## anti-ThCr2Si2-type Gd2BiO2(103)
r²SCAN results
surface energy per unit area: 0.82 J/m²

## Ba6BiP3(20-1) (P2_1/m)
r2SCAN+rVV10 results
remark: perhaps lowered by a distortion
surface energy per unit area: 0.57 J/m²

## Sr2NbO4 (I4/mmm), (101) surface
r²SCAN results
surface energy per unit area: 0.87 J/m²

## In5Bi2Te(11-2) (Cm)
r2SCAN+rVV10 results
surface energy per unit area: 0.48 J/m²